DFT results

ordered HgS0.25Se0.5Te0.25 (Pmm2), on the lattice of Cd4SSe2Te by MACE-MPA-0 (machine-learned potential) -> lowest optical phonon frequency at Γ (imaginary shown as negative) 15.05 cm^-1
PbSiN2 (I-42d), on the lattice of CaSiN2 by PET-MAD-S 1.6 (machine-learned potential) -> lowest optical phonon frequency at Γ (imaginary shown as negative) -228.5 cm^-1
InGe2NbO8 (I-4m2) by PET-OMat-S (machine-learned potential) -> lowest optical phonon frequency at Γ (imaginary shown as negative) 104.3 cm^-1, orientation-averaged phonon thermal conductivity at 300 K 6.271 W/(m K), phonon thermal conductivity perpendicular to the c-axis at 300 K 6.425 W/(m K), c-axis κ_lat at 300 K 5.963 W/(m K), direction-averaged lattice contribution to the thermal conductivity at 300 K with every element isotopically pure 6.302 W/(m K)
Rb2PbCd2Te4 (C2/m), on the lattice of Rb2PbCd2Se4 by HSE -> lowest optical phonon frequency at Γ (imaginary shown as negative) 39.20 cm^-1
KTaO3 (Pm-3m), +2% uniaxial strain along [111], other dimensions held by PET-OMAD-S (machine-learned potential) -> lowest optical phonon frequency at Γ (imaginary shown as negative) 47.40 cm^-1
Al2PbBr6 (R3) by r2SCAN+D3(BJ) -> lowest optical phonon frequency at Γ (imaginary shown as negative) 24.12 cm^-1
MgTe (R-3m) by MACE-MPA-0+D3(BJ) (machine-learned potential) -> lowest optical phonon frequency at Γ (imaginary shown as negative) 63.65 cm^-1
NaAlAsH (P63mc) by GGA-PBEsol -> lowest optical phonon frequency at Γ (imaginary shown as negative) 58.38 cm^-1
NaCaP (P-62m) by GGA-PBEsol -> lowest optical phonon frequency at Γ (imaginary shown as negative) 130.6 cm^-1
CuSnBi (F-43m), at 1.5 GPa by PBEsol+D3(BJ) -> lowest optical phonon frequency at Γ (imaginary shown as negative) 104.2 cm^-1
ordered Sc0.2In0.8N (I-4m2) by GGA-PBEsol -> lowest optical phonon frequency at Γ (imaginary shown as negative) 72.43 cm^-1, orientation-averaged phonon thermal conductivity at 300 K 47.55 W/(m K), phonon thermal conductivity perpendicular to the c-axis at 300 K 56.87 W/(m K), direction-averaged lattice contribution to the thermal conductivity at 300 K with every element isotopically pure 47.85 W/(m K)
ordered In0.2Ga0.8As0.2P0.8 (R3m) by GGA-PBEsol -> lowest optical phonon frequency at Γ (imaginary shown as negative) 46.10 cm^-1, orientation-averaged phonon thermal conductivity at 300 K 28.40 W/(m K), phonon thermal conductivity perpendicular to the c-axis at 300 K 32.86 W/(m K), direction-averaged lattice contribution to the thermal conductivity at 300 K with every element isotopically pure 29.28 W/(m K)